First-principles data

OFR2 run on AuAg₂In (I4̄m2, #119), Hg incorporated on the In sublattice (Hg_In), on 1 of 8 sublattice sites (remark: doubtful: it includes the strain energy of another functional's geometry) finished: substitution energy = 0.4 eV
HISS run on ordered MgS₀.₅Se₀.₅ (I4̄2d, #122), (110) surface, 12.3 Å slab finished: ionization potential = 7.2 eV
SOGGA run on BaZn2Bi2 (I4/mmm), (100) surface, 7.5 Å film finished: calculated band gap = 0.0 eV
r2SCAN+D3(BJ) run on LiC₁₂ (P6/mmm, #191), 2D sheet, 1-layer slab finished: density of states within about 0.2 eV of the Fermi level = 0.160 states/eV per atom
TM run on NbMo₅Pt₂ (P4̄m2, #115), Pd incorporated on the Pt sublattice (Pd_Pt), on 1 of 8 sublattice sites (remark: doubtful: it includes the strain energy of another functional's geometry) finished: substitution energy = 0.8 eV
r2SCAN meta-GGA run on ilmenite-type zinc metastannate (R3̄, #148), Te incorporated on the Sn sublattice (Te_Sn), on 1 of 8 sublattice sites finished: substitution energy = 3.5 eV
r2SCAN-L run on TaMoSSe₃ (P3m1, #156) finished: density of states within about 0.4 eV of the Fermi level = 0.353 states/eV per atom
r2SCAN meta-GGA run on trigonal lithium niobate, neutral vacancy on the Nb sublattice (V_Nb), 40 atoms/cell finished: mean outward shift of the defect site's first shell of neighbours = 0.268 Å, largest shift of a host atom = 0.542 Å
r2SCAN meta-GGA run on MnIn₂GeO₆ (R3, #146), neutral In antisite on the Mn site (In_Mn), 40-site supercell, all Δμ = 0 relative to the elemental phases finished: defect formation energy = 1.6 eV
PET-OMAD-S (machine-learned potential) run on MgRhPdZn (F4̄3m, #216), In incorporated on the Mg sublattice (In_Mg), on 1 of 8 sublattice sites finished: substitution energy = 0.1 eV
PET-MAD-S 1.6 (machine-learned potential) run on Nb₃Cu₂ (I4/mmm, #139), (110) surface, 9.2 Å slab finished: surface energy = 2.0 J/m²
rev-vdW-DF2 run on Mg4La2AuAg (Amm2), Sn substituting for Mg (next to 2 Ag, 1 Au, 5 La and 4 Mg), 1 in 16 finished: density of states within about 0.4 eV of the Fermi level = 0.659 states/eV per atom
LC-ωPBE run on Ca₆Si₂O (P2₁/c, #14), Hf incorporated on the Ca sublattice (Hf_Ca) (site 1 of 3), on 1 of 24 sublattice sites finished: net spin moment of the cell = 2 μB, largest spin moment on one atom = 0.376 μB
DFT (PBEsol) run on Cu2MnGaSe4 (I-42m) finished: lattice constant a = 5.565 Å, lattice constant c = 11.00 Å
HSE06 hybrid DFT run on Cu2InAlS2Se2 (C2), neutral Al vacancy, 32-atom cell (remark: doubtful: the moment doesn't fit the electron count, so bands are partly filled on this k-mesh) finished: calculated widest gap near the Fermi level = 1.227 eV, calculated gap between filled and empty levels = 0.000 eV, net spin moment of the cell = 2 μB, largest spin moment on one atom = 0.221 μB
HISS+SOC run on CsZnAs (P6̄m2, #187), (112̄0) surface, 8.4 Å slab finished: electron affinity = 1.8 eV